First-principles data

RuFeCa2B2 [P-4m2, No. 115] by r²SCAN+rVV10 => width of hyperbolic range 0.00 eV, mean interband ε2 from 800 to 2500 nm 27